{"formula": "Co8SnGe", "sg": "C2/m", "xc": "PBEsol", "magnetic moment [μB per atom]": 1.0}